Computed values

Crystal  System  Functional  Remark  Quadrupole coupling C_Q of ¹⁷O [MHz]
amorphous InGaZnO4 generated with a cooling rate of 3 K/ps  O atom (bonded to 1 Ga and 2 Zn at 1.83 to 1.93 Å), defect-free, quenched sample 1  r²SCAN with semicore states  such values missed their lab check; a learned potential made the glass  3.31